Simulation summary

[HISS] an O vacancy near the interface of monoclinic ZrO2(001) on amorphous SiO2, 5.9 Å into the monoclinic ZrO2 from interface 2, at a site bonded to 3 Zr (remark: one site in one model; the same calculation in HSE06 missed its lab check): transition level above valence band of monoclinic ZrO2 (+2/+1) = 4.37 eV, transition level above valence band of monoclinic ZrO2 (+1/0) = 4.80 eV, transition level above valence band of monoclinic ZrO2 (0/-1) = 5.81 eV, transition level above valence band of monoclinic ZrO2 (-1/-2) = 6.02 eV